1. Mn3FeNi3O8 (C2/m): PBE+U volume 10.7 Å³ per atom
2. orthorhombic Nb-Ru-Rh-Co compound NbRuRhCo (Pmmm), +3% (001) biaxial strain: PBEsol lattice constant a 3.841 Å, lattice constant b 3.878 Å, lattice constant c 3.706 Å, density 10.70 g/cm³, mean distance to the nearest neighbour 2.669 Å, shortest distance from Ru to its first shell of neighbours 2.669 Å
3. Ge3HfO8 (Immm), -1.5% uniaxial strain along [010]: PBEsol theoretical band gap 1.70 eV
4. hexagonal tantalum vanadium silicide (Ta2V3Si) (P63/mmc), +4.5% (0001) biaxial strain: SevenNet-0 (machine-learned potential) energy relative to the unstrained cell 42.06 meV/atom, mean in-plane stress, positive in tension 9.363 GPa